DFT results

a-Si<sub>3</sub>N<sub>4</sub> with 4.3 NH<sub>2</sub>/nm² and 4.3 NH/nm², HfI4 adsorbed on a full inhibitor layer of acetylacetone (enol) (bound by Hacac + NH2* → C5H7O2* + NH3; 3.4 per nm²), less one molecule per cell,, 1.16 nm² periodic slab, gas held at 10 Pa by transition-state theory on HSE06-D3(BJ)//r2SCAN+rVV10 (remark: not checked against measurements; one patch of a glass that a learned potential made; the slab has a lower form; with estimated vibrations) -> log10(θ) at adsorption-desorption equilibrium for the intact molecule, 250 °C, reactions ignored 0.0
a-SiO<sub>2</sub> slab with 4.1 surface OH per nm², bis(ethylcyclopentadienyl)ruthenium adsorbed on a full inhibitor layer of acetic acid (bound by AcOH + OH* → C2H3O2* + H2O; 3.4 per nm²), less one molecule per cell,, 1.45 nm² periodic slab, gas held at 10 Pa by transition-state theory on r2SCAN+rVV10 (remark: not checked against measurements; one patch of a glass that a learned potential made; the slab has a lower form; with estimated vibrations) -> log10(θ) at adsorption-desorption equilibrium for the intact molecule, 250 °C, reactions ignored -7.9
clean (110) surface of tungsten, Mo(CO)6 adsorbed on a full inhibitor layer of 1,3-dimethylimidazol-2-ylidene (bound by IMe → C5H7N2* + ½ H2; 3.4 per nm²), 1.48 nm² periodic slab, gas held at 10 Pa by transition-state theory on r2SCAN+rVV10 (remark: not checked against measurements; with estimated vibrations) -> log10(θ) at adsorption-desorption equilibrium for the intact molecule, 250 °C, reactions ignored -8.1
bare Ru(0001), RuO4 adsorbed on a full inhibitor layer of butylamine (bound by BuNH2 → C4H10N* + ½ H2; 2.5 per nm²), 1.57 nm² cell, gas at 10 Pa by transition-state theory on rev-vdW-DF2//r2SCAN+rVV10 (remark: not checked against measurements; with estimated vibrations) -> log10(θ) at adsorption-desorption equilibrium for the intact molecule, 250 °C, reactions ignored 0.0
a-HfO<sub>2</sub> slab with 6.7 surface OH per nm², (cyclopentadienyl)tris(dimethylamido)hafnium adsorbed on a full inhibitor layer of methanethiol (bound by MeSH + OH* → CH3S* + H2O; 3.3 per nm²), 1.19 nm² periodic slab, gas held at 10 Pa by transition-state theory on optB88-vdW//r2SCAN+rVV10 (remark: not checked against measurements; one patch of a glass that a learned potential made; with estimated vibrations) -> log10(θ) at adsorption-desorption equilibrium for the intact molecule, 250 °C, reactions ignored -4.0
a-Al<sub>2</sub>O<sub>3</sub> slab with 7.2 surface OH per nm², Mo(CO)6 adsorbed on a full inhibitor layer of methanesulfonic acid (bound by MeSO3H + OH* → CH3SO3* + H2O; 3.6 per nm²), 1.11 nm² periodic slab, gas held at 10 Pa by transition-state theory on r2SCAN+rVV10 (remark: not checked against measurements; one patch of a glass that a learned potential made; the slab has a lower form; with estimated vibrations) -> log10(θ) at adsorption-desorption equilibrium for the intact molecule, 250 °C, reactions ignored -8.4